crystal, symmetry, system, theory, result
La2Pd4Al5, #69, -, r²SCAN, volume 19.5 Å³ per atom
Al2HfTe4, P63/mmc, (0001) surface, r²SCAN+rVV10, work function 3.10 eV
La5Ir3, #82, -, r²SCAN, energy of formation -0.73 eV per atom
MgGa2GeSb4, #82, (1 0 2) facet, r²SCAN, surface energy 0.52 J/m²